{"compound": "C40 VSi2", "space_group": "P6222", "system": "+3% biaxial strain in the (0001) plane", "method": "PBEsol", "out-of-plane strain normal to (0001) [%]": -0.920}
{"compound": "Pb2MgS2Se", "space_group": "P3m1, No. 156", "system": "lattice parameters set to Pb2CdS2Se values", "method": "PBEsol", "lowest zone-center optical phonon frequency (negative if imaginary) [cm⁻¹]": 46.13}
{"compound": "ordered GaP0.5Sb0.5", "space_group": "Ima2, No. 46", "method": "r²SCAN", "atomic volume [Å^3/atom]": 24.4}
{"compound": "Mg2ZnO3", "space_group": "I4/mmm, No. 139", "system": "biaxially strained by +1.6% in the (001) plane, cell otherwise fixed", "method": "PBEsol", "static εr": 16.1}